Calculated properties

| formula | case | theory | remark | result |
|---|---|---|---|---|
| O3 adsorbed on bare GaN(10-10) | coverage 1.01 per nm², intact | r²SCAN+rVV10 | at best metastable, as a reacted form is lower in r2SCAN+rVV10 | Q_Bader(adsorbate), net -0.92 e; adsorption-induced change in vacuum level, ΔE_vac 0.79 eV |
| Ir(cyclo[CH2CHCHCHCHCH])(MeCp) adsorbed on Ir(211) | - | rev-vdW-DF2 | a pose with a barely broken bond is lower; some starts fell apart, so it may be short-lived | adsorbate net charge from Bader charge analysis -0.17 e; work function change upon adsorption at one adsorbate per 1.82 nm² -1.12 eV; highest harmonic wavenumber of the adsorbate 3085 cm⁻¹ |
| POCl3/hydroxylated α-Al2O3(0001), bridging OH density 15.3 nm⁻² | coverage 0.73 per nm², intact | r²SCAN+rVV10 | - | Q_Bader(adsorbate), net 0.00 e; adsorption-induced change in vacuum level, ΔE_vac -0.08 eV |
| Si(OEt)4 adsorbed on fluorinated monoclinic HfO2(001), with 7.6 bridging F per nm² | coverage 0.95 per nm², intact | r²SCAN+rVV10 | one of several forms of this termination; the surface is metastable, as it has a lower form; at best metastable, as a reacted form is lower in r2SCAN+rVV10 | Q_Bader(adsorbate), net 0.20 e; adsorption-induced change in vacuum level, ΔE_vac -0.60 eV |
| NMe3 adsorbed on a free monolayer of MoS2 | coverage 0.72 per nm², intact | r²SCAN+rVV10 | - | Q_Bader(adsorbate), net 0.03 e; adsorption-induced change in vacuum level, ΔE_vac -0.32 eV |
| AsH3 adsorbed on a freestanding graphene sheet | coverage 0.77 per nm², intact | r²SCAN+rVV10 | - | Q_Bader(adsorbate), net 0.01 e; adsorbate-induced work function change 0.02 eV |
| 2,2,6,6-tetramethyl-3,5-heptanedione (enol) adsorbed on TiN(111), with a full layer of NH in the places of the next N | coverage 0.68 per nm², intact | r²SCAN+rVV10 | an idealized termination | Q_Bader(adsorbate), net -0.04 e; adsorbate-induced work function change -0.16 eV |
| CH2NC(CH3)NC adsorbed on Ru(10-15) | - | rev-vdW-DF2 | - | adsorbate net charge from Bader charge analysis -1.00 e; work function change upon adsorption at one adsorbate per 1.35 nm² -0.39 eV; highest harmonic wavenumber of the adsorbate 3044 cm⁻¹ |
| CH2CN adsorbed on Al/Co-terminated CoAl(110) | - | rev-vdW-DF2 | - | adsorbate net charge from Bader charge analysis -1.29 e; work function change upon adsorption at one adsorbate per 0.91 nm² -0.22 eV; highest harmonic wavenumber of the adsorbate 3142 cm⁻¹ |
| RuCp2 adsorbed on bare Si0.5Ge0.5(100), with buckled dimers (p(2×2)) | coverage 0.82 per nm², intact | r²SCAN+rVV10 | partly dissociated, with a bond stretched by over 18%; one random arrangement of the alloy | Q_Bader(adsorbate), net -0.59 e; adsorption-induced change in vacuum level, ΔE_vac -1.13 eV |
| SiH3(NEt2) adsorbed on hydroxylated anatase TiO2(001), with 4.7 terminal OH per nm² | coverage 0.78 per nm², intact | r²SCAN+rVV10 | the real surface's reconstruction is left out; at best metastable, as a reacted form is lower in r2SCAN+rVV10 | Q_Bader(adsorbate), net 0.34 e; adsorption-induced change in vacuum level, ΔE_vac -0.53 eV |
| BuPO3H2 adsorbed on bare W(110) | coverage 0.67 per nm², intact | r²SCAN+rVV10 | at best metastable, as a reacted form is lower in r2SCAN+rVV10 | Q_Bader(adsorbate), net -0.14 e; adsorbate-induced work function change -0.93 eV |
| CH3CCH2N(CH3)CH3* on Al/Ni-terminated NiAl(110) | - | rev-vdW-DF2 | - | adsorbate net charge from Bader charge analysis -1.03 e; work function change upon adsorption at one adsorbate per 0.94 nm² -1.10 eV; highest harmonic wavenumber of the adsorbate 3028 cm⁻¹ |
| adsorbed PH3 on the distorted bare c-TaN(100) surface | coverage 0.65 per nm², intact | r²SCAN+rVV10 | the thin slab distorts; the surface is metastable, as it has a lower form | Q_Bader(adsorbate), net 0.03 e; adsorbate-induced work function change -0.36 eV |
| SiMe3(NMe2) adsorbed on Ge(100)-(2×1), with one OH and one H on each dimer, and every OH on the same side of the row | coverage 0.78 per nm², intact | r²SCAN+rVV10 | - | Q_Bader(adsorbate), net 0.06 e; adsorption-induced change in vacuum level, ΔE_vac -0.44 eV |
| Ti(N(CH3)2)Cp adsorbed on Si-terminated TiSi(210) (axes b < c < a) | - | rev-vdW-DF2 | - | adsorbate net charge from Bader charge analysis 0.18 e; work function change upon adsorption at one adsorbate per 0.97 nm² -0.94 eV; highest harmonic wavenumber of the adsorbate 3154 cm⁻¹ |
| HfF4 on hydroxylated monoclinic ZrO2(-111) with 4.5 bridging OH per nm² | coverage 0.75 per nm², intact | r²SCAN+rVV10 | a bond of the surface opens | Q_Bader(adsorbate), net -0.17 e; adsorption-induced change in vacuum level, ΔE_vac 0.82 eV |
| SiBrI2(ads) on Si-terminated TiSi2(111), C54 phase | - | rev-vdW-DF2 | - | adsorbate net charge from Bader charge analysis -0.49 e; work function change upon adsorption at one adsorbate per 1.36 nm² 0.47 eV; highest harmonic wavenumber of the adsorbate 346 cm⁻¹ |
| CCC* on Si-terminated TaSi2(10-12) | - | rev-vdW-DF2 | the surface itself rearranges | adsorbate net charge from Bader charge analysis -2.58 e; work function change upon adsorption at one adsorbate per 1.53 nm² -0.09 eV; highest harmonic wavenumber of the adsorbate 1584 cm⁻¹ |
| AlMe2Cl adsorbed on β-Si3N4(0001) with 6.0 Si-H and 6.0 NH per nm² | coverage 0.67 per nm², intact | r²SCAN+rVV10 | - | Q_Bader(adsorbate), net 0.02 e; adsorption-induced change in vacuum level, ΔE_vac 0.81 eV |
| atomic O adsorbed on Ni/Si-terminated NiSi(111) precovered with 13.0 Si per nm² | 1.16 nm² cell | rev-vdW-DF2 | - | adsorbate net charge from Bader charge analysis -1.64 e; change in work function due to adsorption 0.08 eV; highest harmonic wavenumber of the adsorbate 638 cm⁻¹ |
| CH3CH2C adsorbed on Mo(321) | - | rev-vdW-DF2 | - | adsorbate net charge from Bader charge analysis -0.99 e; work function change upon adsorption at one adsorbate per 1.11 nm² -0.29 eV; highest harmonic wavenumber of the adsorbate 3005 cm⁻¹ |
| adsorbed H2S on bare Rh(111) | coverage 1.01 per nm², intact | r²SCAN+rVV10 | at best metastable, as a reacted form is lower in r2SCAN+rVV10 | Q_Bader(adsorbate), net 0.08 e; adsorbate-induced work function change -0.79 eV |
| CH2NH2 adsorbed on Si-terminated CoSi2(111) | - | rev-vdW-DF2 | - | adsorbate net charge from Bader charge analysis -0.50 e; work function change upon adsorption at one adsorbate per 1.12 nm² -0.83 eV; highest harmonic wavenumber of the adsorbate 3368 cm⁻¹ |